Simulation summary

(210)-oriented B1 strontium selenide surface, terminated by a half layer of SrSe, with SrSe beneath; r2SCAN+rVV10; outer atoms move out from slab middle (Sr) -0.11 Å; outer atoms move out from slab middle (Se) 0.03 Å
CuMnVO₄ (copper manganese vanadium oxide) (Cmcm, No. 63), (111) slab, terminated by a half layer of Mn, with O beneath; r2SCAN+U; outer atoms move out from slab middle (Mn) -0.73 Å